First-principles data

Y₂S₂Te in I4/mmm, no. 139; GGA-PBEsol; effective mass of electrons: 0.23 mₑ
ordered Mg₀.₂₅Cd₀.₂₅Zn₀.₅O in Pm, no. 6; GGA-PBEsol; theoretical minimum direct band gap: 0.756 eV
BeHgSnSe₄ in I4̄, no. 82; r²SCAN; elastic stiffness constant C13: 34.18 GPa; elastic stiffness constant C33: 57.01 GPa; elastic stiffness constant C44: 28.79 GPa; polycrystalline Poisson's ratio ν (Hill average): 0.287; polycrystalline P-wave velocity: 3.361 km s⁻¹; polycrystalline transverse sound velocity: 1.838 km s⁻¹
LiCoN in Pmn2₁, no. 31, +4.5% biaxial strain in the (010) plane; TPSS; N(E) within ~0.2 eV of EF: 0.593 states/eV per atom
CsHgTlCl₆ in P312, no. 149, +2% uniaxial strain along [11-20]; r²SCAN; effective mass of electrons: 1.02 mₑ
CaBAsO₅ in P3₁21, no. 152; DFT-LDA; theoretical minimum direct band gap: 3.299 eV
AuAg₄CuSn₄ in Pm, no. 6, at 1 GPa; GGA-PBEsol; lattice constant a: 5.891 Å; length of lattice vector b: 4.607 Å; unit-cell edge length c: 7.572 Å; theoretical density: 9.488 g cm⁻³; average distance from each atom to its closest neighbor: 2.754 Å; shortest center-to-vertex distance in the Sn coordination polyhedron: 2.669 Å
Fe₃Co₄Pt₃ in P3m1, no. 156; HSE; N(E) within ~0.2 eV of EF: 0.345 states/eV per atom; spin polarisation in the vicinity of the Fermi level: -24.30 %; largest atomic spin magnetic moment: 3.225 Bohr magnetons
Rh₆Pt in C2/m, no. 12; HSE; volume: 13.7 A^3/atom
V₂WSiGe₅ in P1, no. 1, -2.4% uniaxial strain along [010]; HSE; volume: 14.0 A^3/atom
Sr₂AuAl in R3m, no. 160; r²SCAN; N(E) within ~0.2 eV of EF: 0.777 states/eV per atom; Fermi-surface average of vF: 3.998 10⁵ m/s
face-centered cubic Rn; r2SCAN+D3(BJ); median ħω of optical transitions: 9.749 eV
ordered Mg₀.₅Hg₀.₂₅Cd₀.₂₅Te in P3m1, no. 156; rSCAN (remark: doubtful: it includes the strain energy of another functional's geometry); enthalpy of formation: -0.72 eV per atom
Ir7Hg in Fm-3m, -1% biaxial strain in the (111) plane; GGA-PBEsol; reflectance at 589 nm: 76.27 %; RI at 589 nm: 2.358; optical constant k at λ = 589 nm: 5.336; RI at 193 nm: 1.203; optical constant k at λ = 193 nm: 1.844
Ba2PVN4 in P4mm; GGA-PBEsol; volume: 14.7 A^3/atom
WSTe in P2/m, no. 10, on the lattice of TiSTe; r2SCAN+SOC; theoretical Eg: 0.00 eV
PtGe₄S₃Te₂ in I4mm, no. 107; rSCAN; theoretical Eg: 0.00 eV
TiGe in P4/mmm, no. 123; rev-vdW-DF2; volume: 16.0 A^3/atom
ScInPbI₆ in P312, no. 149; GGA-PBEsol; effective mass of electrons: 2.29 mₑ
Na2LiAsSe4 in I-4; DD-r2SCANH; theoretical minimum direct band gap: 2.430 eV; median ħω of optical transitions: 6.780 eV
Mo₃Sb in Pm3̄n, no. 223, +1% biaxial strain in the (001) plane; PET-MAD-S 1.6 (machine-learned potential); strain energy per atom: 4.416 meV per atom; average in-plane stress (tensile positive): 4.266 GPa
VSnS₃Se in Ima2, no. 46; r²SCAN; volume: 22.3 A^3/atom
TmAgSe2 in P-421m; GGA-PBEsol; lattice constant a: 6.674 Å; unit-cell edge length c: 4.178 Å; theoretical density: 7.758 g cm⁻³; average distance from each atom to its closest neighbor: 2.699 Å [observed: TmAgSe2 (orthorhombic, AgErSe2 type, P212121): density = 7.35 g/cm³ (X-ray density)]
Ca₄RuO₆ in R3̄c, no. 167, -2.4% uniaxial strain along [0001]; HSE; theoretical Eg: 1.57 eV
Sc₄SiSe₃ in Cmmm, no. 65; GGA-PBEsol; theoretical Eg: 0.00 eV
TaPtSe4 in P-3m1; RPA@r2SCAN; enthalpy of formation: -0.62 eV per atom
PbGe₄SiN₈ in I4̄, no. 82; RS-DDH; theoretical minimum direct band gap: 2.585 eV
C₆H₇NO₃ in P2₁/m, no. 11, at 6 GPa; HSE06+D3(BJ); effective mass of electrons: 2.40 mₑ
YbNi2As2 in I4/mmm, +1% biaxial strain in the (100) plane; r²SCAN; strain energy per atom: 2.100 meV per atom; average in-plane stress (tensile positive): 2.069 GPa
Mg₂HgSe₂Te in Cm, no. 8; GW (G0W0@r2SCAN); theoretical minimum direct band gap: 2.347 eV
Ca₂ZnNSb in P2₁/m, no. 11, +1% biaxial strain in the (100) plane; GGA-PBEsol; strain energy per atom: 1.319 meV per atom; average in-plane stress (tensile positive): 1.041 GPa
Au₃Cu₂ in P3̄m1, no. 164, +3.6% uniaxial strain along [11-20], other dimensions held; BEEF-vdW (remark: doubtful); strain energy per atom: 8.005 meV per atom